Calculated properties

Calculations on HfCoNiSi2 [C2/m, monoclinic] with MACE-MPA-0 (machine-learned potential) yield a heat of formation of -0.77 eV per atom.
With MACE-MPA-0 (machine-learned potential), we obtain for In2AlAsSb2 [Cm, monoclinic] a heat of formation of -0.18 eV per atom.
Calculations on Sr2ZrTiO6 [I4/m, tetragonal] with r²SCAN yield a heat of formation of -3.51 eV per atom.
Calculations on ordered Mg0.5Zn0.5Se [R3m, rhombohedral] with PET-OMAD-S+D3(BJ) (machine-learned potential) yield a heat of formation of -0.87 eV per atom.
Calculations on In2CO [P3m1, trigonal] with MACE-MPA-0 (machine-learned potential) yield a heat of formation of -0.17 eV per atom.
Calculations on Na2SnSe3 [P-1] with GGA-PBEsol yield a heat of formation of -0.73 eV per atom.
With rVV10, we obtain for ordered W0.5Mo0.5Se2 [Pmma, orthorhombic] a heat of formation of -0.52 eV per atom.
Calculations on HfPdSi [Pnma] with GGA-PBE (remark: doubtful: it includes the strain energy of another functional's geometry) yield a heat of formation of -0.94 eV per atom.